[RPBE] (110)-oriented Ba3 Ga1 O1 surface (Pm-3m): ΔE_ads of undissociated N2 at the RPBE level = -0.39 eV
[RPBE] FeBe2 (Fd-3m), (111) surface: ΔE_ads of undissociated N2 at the RPBE level = -0.42 eV
[RPBE] (10-10)-oriented B1 Co4 Y1 surface (P6/mmm): ΔE_ads of undissociated N2 at the RPBE level = -1.27 eV
[RPBE] (100)-oriented Ca1 Lu1 Tl2 surface (P4/mmm): ΔE_ads of undissociated N2 at the RPBE level = -0.44 eV
[RPBE] (111)-oriented Fe2 Mn1 Ni1 surface (P4/mmm): ΔE_ads of undissociated N2 at the RPBE level = -0.12 eV
[RPBE] Re2P (Pnma), (101) surface: ΔE_ads of undissociated N2 at the RPBE level = -0.48 eV
[RPBE] (110)-oriented Li1 Ni2 Sm2 surface (P4/mbm): ΔE_ads of undissociated N2 at the RPBE level = -0.98 eV
[RPBE] (101)-oriented Cu1 Ga3 Ge6 Lu6 Ni2 Y6 surface (Pm): ΔE_ads of undissociated N2 at the RPBE level = -1.63 eV
[RPBE] (110)-oriented half-Heusler ZrRuTe surface: ΔE_ads of undissociated N2 at the RPBE level = -0.71 eV
[RPBE] (132)-oriented Bi6 La12 Pt1 Se5 surface (C2/m): ΔE_ads of undissociated N2 at the RPBE level = -0.16 eV
[RPBE] (0001)-oriented Ir1 Si1 Sr2 surface (R3m): ΔE_ads of undissociated N2 at the RPBE level = -0.12 eV
[RPBE] (010)-oriented Ge1 Lu1 Si4 Th2 surface (Amm2): ΔE_ads of undissociated N2 at the RPBE level = -0.26 eV